First-principles data

r2SCAN gives an O atom (bonded to 1 In, 1 Ga and 1 Zn; 3.91 Å from the defect) at interstitial H (charge -1; as a hydroxyl; nearest metals Ga at 2.3 Å, Zn at 2.5 Å, Zn at 2.6 Å, In at 3.0 Å and Zn at 3.1 Å) in melt-quenched amorphous InGaZnO4 (quench rate 3 K/ps) (remark: such values missed their lab check; a learned potential made the glass; it may ionize in a larger cell; metals trap two of the electrons, and in HSE06 such forms are almost never as stable as charge +1) a C_Q(¹⁷O) of 5.58 MHz and an electric-field-gradient (EFG) asymmetry η of 0.34.